When the reaction Al* + F* + Hacac(g) → Al(acac)* + HF(g) at a top Al atom (originally bonded to 5 F) on amorphous AlF3 (1.39 nm² cell) is calculated with RPBE//r2SCAN+rVV10 (remark: not checked against measurements; one site of one small amorphous model), the reaction energy of the ligand uptake step is 0.07 eV. We ran RPBE//r2SCAN+rVV10 on the reaction Hf* + F* + Sn(acac)2(g) → Hf(acac)* + SnF(acac)(g) at a top Hf atom (originally bonded to 5 F and 1 O) on amorphous HfO2 with 6.7 F per nm² (1.19 nm² cell) (remark: not checked against measurements; a state may be metastable; one patch of a glass that a learned potential made; the surface is metastable, as it has a lower form) and found that its reaction energy of the ligand uptake step is -0.42 eV. When the reaction AlCl2* + F* + SiCl4(g) → AlCl3* + SiFCl3(g) at a top Al atom (originally bonded to 3 F and 3 O) on fluorinated α-Al2O3(0001), with 10.2 F per nm² (in a rebuilt form of the surface, 1.37 nm² cell) is calculated with r2SCAN+rVV10 (remark: not checked against measurements; a state may be metastable; the starting site has a lower form; the surface has many rebuilt forms, and lower ones may exist), the reaction energy of the ligand uptake step is 0.08 eV.